HSE06 predicts that In_Ga in free-standing monolayer GaS (remark: not checked against measurements) has a ΔHf for q = 0 with solid In and solid Ga as reservoirs of 0.38 eV.

rev-vdW-DF2 gives CHCCHCHCC* on Si-terminated PtSi(011) (setting with b < a < c) a minimum adsorbate–surface C–Si distance of 1.81 angstrom, a longest carbon-carbon bond length in the adsorbate of 1.45 angstrom and a longest C–H bond in the adsorbed species of 1.10 angstrom.

PW6B95-D3(BJ)//ωB97X-D3(BJ) predicts that the gas-phase protolysis CoCp(CO)2 + HCOOH → Co(HCOO)(CO)2 + CpH (remark: the same calculation in ωB97M-V missed its lab check on activation energies) has a transition-state enthalpy relative to the separated reactants at 298 K for the triplet pathway of 61.6 kJ/mol.

rev-vdW-DF2 gives the decomposition step of surface-bound cyclic C(CHCH2)CHCHCHCH to cyclic C(CHCH)CHCHCHCH plus adsorbed H on Mo(110) (remark: not checked against measurements) a ΔE of reaction with adsorbates at infinite separation of -0.38 eV.

HSE06-D3(BJ)//r2SCAN+rVV10 predicts that (1,3-cyclohexadiene)(p-cymene)ruthenium adsorbed on a full inhibitor layer of (dimethylamino)trimethylsilane (bound by SiMe3(NMe2) + H* → SiC3H9* + C2H7N; 2.8 per nm²) on non-crystalline SiO2 with 4.1 surface OH groups per square nanometer (lateral cell area: 1.45 nm²) (remark: not checked against measurements; one patch of a glass that a learned potential made; the slab has a lower form) has an energy of molecular adsorption, with negative values meaning bound of -0.73 eV.

r2SCAN ΔSCF on r2SCAN+rVV10 geometries gives an O atom (bonded to P and In of the surface; one of 2 alike) of reacted O3 (split into 3 × O (on In and P)) on clean InP(110) surface (surface coverage 0.68 nm⁻²) (remark: not checked against measurements; other products may be lower) an O 1s core-level shift (CLS) from O bonded to O in the free O3 molecule of -6.17 eV, a ΔBE_initial(O 1s) vs O bonded to O in gas-phase O3 of -3.12 eV and a screening contribution to the O 1s binding energy shift vs. O bonded to O in gaseous O3 of -3.05 eV.

transition-state theory on rev-vdW-DF2//r2SCAN+rVV10 gives RuO4 adsorbed on amorphous MoO3 with 4.1 OH/nm² (model of the native oxide on Mo) (cell footprint 1.46 nm², gas pressure set to 10 Pa) (remark: not checked against measurements; one patch of a glass that a learned potential made) a log₁₀ of the equilibrium fractional surface coverage of the undissociated molecule at 250 °C, reactions excluded of -9.0.

PBEsol predicts that the band of the skeletal bend at Hf bonded to seven O (mixed with the symmetric Hf-O stretch of OH bonded to two Hf; skeletal bend at Hf bonded to two Cl and four O; 2 modes per cell) at the reacting site after the step O-HfCl3* + H2O → O-HfCl2(OH)* + HCl (earlier: HfCl4 binds at O-H and loses Cl as HCl) on hydroxylated (-111) face of monoclinic-phase HfO2 with singly coordinated OH at 2.3 nm⁻² and bridging OH at 2.3 nm⁻² (lateral cell size 1.3 nm²) (remark: such values missed their lab check in r2SCAN+rVV10; the product may have lower forms; less sure, as it couples to atoms that were held) has an intensity-weighted mean harmonic frequency of 499 1/cm.

r²SCAN predicts that magnesium-doped ZrO2 in the polar Pca2_1 phase, Mg on 3.12% of cation sites with compensating V_O on 1.56% of O sites (biaxially strained (+3%) (001) film, one Zr31MgO63 special quasi-random supercell, monodomain state, direction 1 the long axis and direction 3 the polar axis, with P measured from fluorite) (remark: not checked against measurements) has a clamped-film piezoelectric coefficient d33,f along the film normal of -17.90 pm/V.

HSE06 predicts that Cu_Zr in monoclinic O2Zr (P21/c) (charge -2, spin 1/2, about C1 symmetry, nucleus: Zr with 7 O at 1.99 to 2.29 Å, 3.75 Å from the atom with the most spin) (remark: hardly checked against measurements for such a metal; the isotropic part is numerically unsure by about 3 MHz; the isotropic part lacks core polarization) has a ⁹¹Zr principal hyperfine coupling constant of smallest magnitude of -3.31 MHz, an intermediate-magnitude principal value of the ⁹¹Zr hyperfine tensor of -3.64 MHz and a zirconium-91 principal hyperfine coupling (largest in magnitude) of -5.78 MHz.

LAK on r2SCAN geometries predicts that an O atom (bonded to 1 In, 1 Ga and 2 Zn at 1.88 to 2.42 Å) in low-density a-InGaZnO4 model with ρ = 4.75 g·cm⁻³ (undefected host, quenched structure no. 2) (remark: such values missed their lab check; a learned potential made the glass) has a ¹⁷O NMR quadrupolar coupling parameter C_Q of 2.42 MHz.

a mean-field microkinetic model on RPBE//rev-vdW-DF2 (worse than guessing on published processes) predicts that thermal ALD of CoSi on Co/Si-terminated CoSi(100) from Co(Me-amd)2, then Si2H6 (doses: 10 Pa for 2 s then 100 Pa for 10 s, with 5 s purges, Me-amd: N,N'-dimethylacetamidinate) (remark: this model missed its lab check; growth from the precursor alone may be false; the precursor already loosens a ligand as it lands; the model has no sink for the precursor's carbon, so any that stays limits growth; unlimited, CVD-like growth from an endless supply of gas, off the film's composition, with solid C favoured) has a net Co loading per cycle at T = 100 °C of 3.0 atoms/nm², a net Si loading per cycle at T = 100 °C of 5.9 atoms/nm², a net Co loading per cycle at T = 300 °C of 66 atoms/nm², a net Si loading per cycle at T = 300 °C of 130 atoms/nm², a net Co loading per cycle at T = 400 °C of 180 atoms/nm² and a net Si loading per cycle at T = 400 °C of 360 atoms/nm².

harmonic transition-state theory on RPBE//rev-vdW-DF2 gives the CH3C(CH)C(CH2)CH3* + O* → CH3C(C)C(CH2)CH3* + OH* step on the (0001) surface of Ru a log10 of the forward reaction rate per site in s⁻¹ at unit coverages and 200 °C of -0.7, a log10 of the forward reaction rate per site in s⁻¹ at unit coverages and 300 °C of 1.8, a log10 of the forward reaction rate per site in s⁻¹ at unit coverages and 400 °C of 3.5 and a log10 of the backward rate constant in site⁻¹ s⁻¹ at 300 °C and unit coverages of 4.3.

RPBE gives an As dangling-bond centre with one As, one Ga and one In neighbour near the interface of Al2O3 and As-terminated In0.5Ga0.5As(001) (1.4 Å into the In0.5Ga0.5As from interface 2, the lower As-terminated (001) face of In0.5Ga0.5As against Al2O3, total charge 0, reaction: among the atoms of As• + HCl, a step that breaks As-H and forms As-H) (remark: one path at one site in one model; a more direct path may be much lower; not checked against measurements) an ETS relative to neutral DB + HCl(g) of 1.45 eV.

r2SCAN+rVV10//rev-vdW-DF2 predicts that Ni(cyclo-C(CHCH3)CHCHCHCH)* → Ni* + cyclo-C(CHCH3)CHCHCHCH* on Ni(111) (remark: this method puts whole depositions too far uphill) has a ΔE of reaction with adsorbates at infinite separation of 0.03 eV.

r2SCAN+rVV10 gives SiHMe3 adsorbed on bare Co(0001) (coverage 1.19 per nm², intact) (remark: at best metastable, as a reacted form is lower in r2SCAN+rVV10) a net QTAIM charge of the adsorbate of -0.05 e, a ΔΦ of -0.21 eV and an absolute net spin population of the adsorbate from Hirshfeld analysis of 0.03 μB.